First-principles data

Crystal; Space group; Functional; Result
CaTbGe3; P21/m; DFT-r2SCAN; "density 6.11 g cm⁻³; decomposition energy ΔE_d (compound minus competing phases) 50 meV/atom; DOS(E_F) 0.33 per eV per atom"
η-Ni₃Ti; -; DFT-r2SCAN; "density 8.17 g cm⁻³; decomposition energy ΔE_d (compound minus competing phases) -98 meV/atom; cohesive energy 5.13 eV atom⁻¹; DOS(E_F) 0.17 per eV per atom"